Calculated properties

Formula	Case	Functional	Remark	Result
CH<sub>3</sub>C(CH<sub>2</sub>)NH<sub>2</sub>/CoSi<sub>2</sub>(111) (Si-terminated)	-	RPBE//rev-vdW-DF2	the same calculation in rev-vdW-DF2 missed its lab check	adsorption energy E<sub>ads</sub> (negative = bound) -0.36 eV; ΔE<sub>f</sub> (vs. CH<sub>4</sub>(g), NH<sub>3</sub>(g), H<sub>2</sub>(g)) 3.28 eV
N2O adsorbed on Ru(0001) precovered with 1.3 hfac per nm²	1.59 nm² cell, hfac: hexafluoroacetylacetonate	r2SCAN+rVV10//rev-vdW-DF2	the same calculation in rev-vdW-DF2 missed its lab check on clean surfaces	adsorption energy E<sub>ads</sub> (negative = bound) -1.41 eV
Ru(EtCp)2 adsorbed on bare anatase TiO2(101)	intact molecule, surface coverage 0.52 nm^-2	ωB97M-V//r2SCAN+rVV10	not checked against measurements	adsorption energy (negative if bound) -1.00 eV
GaEt3 adsorbed on hydroxylated monoclinic ZrO2(-111), with 4.5 bridging OH per nm²	intact molecule, surface coverage 0.75 nm^-2	r2SCAN+rVV10	not checked against measurements; a bond of the surface opens	adsorption energy (negative if bound) -1.59 eV
HNMe2 adsorbed on bare Si0.5Ge0.5(100), with buckled dimers (p(2×2))	intact molecule, surface coverage 0.82 nm^-2	HSE06-D3//r2SCAN+rVV10	the same calculation in r2SCAN+rVV10 missed its lab check; one random arrangement of the alloy	adsorption energy (negative if bound) -2.01 eV
SiH<sub>4</sub> adsorbate on the (0001) surface of α-quartz SiO<sub>2</sub> with a geminal silanol coverage of 9.7 per nm²	intact molecule, surface coverage 0.70 nm^-2	ωB97M-V//r2SCAN+rVV10	the same calculation in r2SCAN+rVV10 missed its lab check	adsorption energy (negative if bound) -0.22 eV
atomic F adsorbed on a free sheet of graphene	adsorbate surface density 0.77 × 10¹⁸ m⁻²	rev-vdW-DF2//r2SCAN+rVV10	not checked against measurements	adsorption energy (negative if bound) -1.88 eV; adsorption energy with respect to 1/2 F<sub>2</sub>(g) -0.70 eV
Mo(PhEt)2 adsorbed on Mo(110)	PhEt: ethylbenzene	optB88-vdW//rev-vdW-DF2	the same calculation in rev-vdW-DF2 missed its lab check	adsorption energy E<sub>ads</sub> (negative = bound) -2.11 eV; E<sub>form</sub> (ref. Mo(s), CH<sub>4</sub>(g), H<sub>2</sub>(g)) 14.16 eV
HCOOH adsorbed on the (0001) face of β-Si<sub>3</sub>N<sub>4</sub> carrying 6.0 × 10¹⁴ cm⁻² OH and 6.0 × 10¹⁴ cm⁻² NH	intact molecule, surface coverage 0.67 nm^-2	RPBE-D3//r2SCAN+rVV10	not checked against measurements; the surface is metastable, as it has a lower form	adsorption energy (negative if bound) -0.55 eV
SiH4 adsorbed on Si(110), with one H on each top Si atom	coverage 0.80 per nm², intact	r2SCAN+rVV10	not checked against measurements	adsorption energy (negative if bound) -0.15 eV
GeH<sub>4</sub>/α-Al<sub>2</sub>O<sub>3</sub>(0001) adsorption system, fluorinated surface with 15.3 bridging fluorine atoms/nm²	intact molecule, surface coverage 0.73 nm^-2	rev-vdW-DF2//r2SCAN+rVV10	not checked against measurements	adsorption energy (negative if bound) -0.15 eV
CH<sub>3</sub> adsorbed on the Cl-precovered Al-terminated θ-CuAl<sub>2</sub>(001) surface (9.6 Cl atoms/nm²)	supercell area of 1.46 nm²	rev-vdW-DF2	this method missed its lab check on clean surfaces; the surface itself rearranges; an adsorbed state may be short-lived; the layer has a lower arrangement that the search missed; may include a further rebuilding of the surface	adsorption energy E<sub>ads</sub> (negative = bound) -2.01 eV; ΔΔE_ads vs. clean surface (positive = weaker binding) 0.27 eV
WCl5 adsorbed on bare MgO(100)	coverage 0.71 per nm², intact	rev-vdW-DF2//r2SCAN+rVV10	not checked against measurements; a bond of the surface opens	adsorption energy (negative if bound) -2.61 eV
acetic acid adsorbed on fluorinated monoclinic HfO2(001), with 7.6 bridging F per nm²	coverage 0.95 per nm², intact	ωB97M-V//r2SCAN+rVV10	not checked against measurements; one of several forms of this termination; the surface is metastable, as it has a lower form	adsorption energy (negative if bound) -1.67 eV
Hdmap adsorbed on Ni/Si-terminated NiSi(111)	Hdmap: 1-dimethylamino-2-propanol	optB88-vdW//rev-vdW-DF2	the same calculation in rev-vdW-DF2 missed its lab check	adsorption energy E<sub>ads</sub> (negative = bound) -1.40 eV; formation energy with CH<sub>4</sub>(g), H<sub>2</sub>O(g), NH<sub>3</sub>(g) and H<sub>2</sub>(g) as reference species 3.08 eV
atomic F adsorbed on hydroxylated rutile SnO2(110), with 4.7 terminal OH and 4.7 bridging OH per nm²	adsorbate surface density 0.78 × 10¹⁸ m⁻²	r2SCAN+rVV10	not checked against measurements; depends on the slab's thickness; at best metastable, as a reacted form is lower in r2SCAN+rVV10	adsorption energy (negative if bound) -1.27 eV; adsorption energy with respect to 1/2 F<sub>2</sub>(g) -0.41 eV